formula & system & method & remark & q(E$_{F}$ = E$_{VBM}$), a-InGa$_{3}$Zn$_{2}$O$_{8}$ [e] & equilibrium defect charge in the n-type limit, E$_{F}$ = E$_{C}$ of amorphous InGa$_{3}$Zn$_{2}$O$_{8}$ [e] \\
\hline
Mo on Al's site near the interface of amorphous Al2O3 on amorphous InGa3Zn2O8 & 0.0 Å into the amorphous InGa3Zn2O8 from interface 1, at a site bonded to 5 O & r²SCAN & one site in one model; shallow levels aren't counted & 3 & 2 \\
N substituting for O near the a-HfO$_{2}$/a-InGa$_{3}$Zn$_{2}$O$_{8}$ interface & 1.1 Å into the amorphous HfO2 from interface 1, at a site bonded to 3 Hf & TASK & one site in one model; shallow levels aren't counted; includes a wider rearrangement of the stack; a more oxidized form may be more stable & 5 & -1 \\